We ran r2SCAN on a (10-10)-oriented slab of Cu5Al (~8 Å slab cut parallel to {11-20} of the hexagonal parent structure, with Co occupying the outermost Cu sites) and found that its density of states within about 0.2 eV of the Fermi level is 0.450 states/eV per atom, its spin polarisation near the Fermi level is -25.36 % and its largest spin moment on one atom is 1.852 μB.